YZr3N4 (Pm-3m) / optB88-vdW / DOS near EF (about ±0.4 eV): 0.297 states/eV per atom
Au2AgCuIn (R3m), (11-20) surface, 7.4 Å film / hybrid DFT (HSE06) / calculated E_gap: 0.00 eV
CaLaSe2 (I4_1/amd), S on the Se site (S_Se), 1 in 16 / optB88-vdW (remark: doubtful: it includes the strain energy of another functional's geometry) / ΔE_sub: -0.53 eV
yttrium disulfide (YS2) (C2/m) / HISS+SOC / calculated E_gap: 3.37 eV
Hg2TeBr3 (P21/c), neutral Li interstitial, 24-atom cell / DFT (LDA) (remark: doubtful: the moment doesn't fit the electron count, so bands are partly filled on this k-mesh) / total magnetization of the cell: 0.832 Bohr magnetons / largest local magnetic moment (spin contribution): 0.211 Bohr magnetons
ZrS2I2, Se substituting for I in a sheet, 1 in 12 / DFT-PBEsol / ionisation energy: 5.86 eV
Ba3Ni2O6 (I4/mmm), (101) surface, 7.6 Å film / BEEF-vdW / work function: 4.45 eV
MgOsO4, (010)-oriented slab, about 13 Å thick ({110} on the underlying tetragonal axes), with Se for the outermost O / hybrid DFT (HSE06) (remark: doubtful: the result may have an error that comes from the set-up or the analysis) / largest local magnetic moment (spin contribution): 0.927 Bohr magnetons